CaHf(BO3)2 (space group No. 148), (10-14) facet by LDA => surface formation energy 1.04 J/m^2
Ba3SrCa2W2O12 (space group No. 1) by the study of doping limits (r2SCAN, against HSE06's band edges) => p-type doping limit above the VBM 1.35 eV
TiGe15Te8Se8 (space group No. 1) by r²SCAN (remark: the magnetic order is undecided) => highest magnetic moment on any atom 1.45 Bohr magnetons, Js 0.03 T, E(lowest non-FM order) − E(FM) 0.0 meV per magnetic atom
Zr2CuSb3 (space group No. 115) by r2SCAN+rVV10 => elastic shear modulus 50 GPa, Young's modulus of elasticity 128 GPa
Ca2ZnAsN (space group P21/m), C on N's site by r2SCAN+rVV10, against HSE06's band edges => depth ΔE of the deepest defect level from the closer of Ec and Ev 0.39 eV, acceptor transition level relative to the valence band maximum 0.39 eV, classical capture barrier 0.55 eV, photon energy at the acceptor emission maximum 0.78 eV
CaNdBi (space group No. 139) by r2SCAN+rVV10 => volume per atom 32.2 A^3/atom
MnN (space group No. 216) by HSE06 => calculated E_gap 0.00 eV
Pd8RuSe15 (space group No. 146) by r2SCAN+rVV10 => bulk modulus 87 GPa
GaTi7N8 (space group Fm-3m) by r²SCAN => net magnetization 0.00 Bohr magnetons per atom
BeGeN2 (space group No. 26) by HSE06 => HSE06 minimum same-k energy spacing from the lowest conduction band to the next near the conduction band minimum (up to 5 eV) 1.26 eV
LiFe2P2 (space group No. 139) by r²SCAN => formation enthalpy -0.47 eV atom⁻¹
MgHfN2 (space group No. 141) by HSEsol, of the electrons alone, at long wavelengths => refr. index 2.645, refractive index anisotropy (Δn) 0.073
W2O3(PO4)2 (space group No. 62) by r²SCAN => net magnetization 0.00 Bohr magnetons per atom
Sr2IrO4 (space group No. 139) by r²SCAN => elastic shear modulus 68 GPa, Young's modulus of elasticity 177 GPa
Cu10Hg3Zn2Ge5S20 (space group No. 5), (116) facet by r²SCAN (remark: may be polar) => surface formation energy 0.54 J/m^2
LiMgIrGa (space group No. 216) by r²SCAN => formation enthalpy -0.51 eV atom⁻¹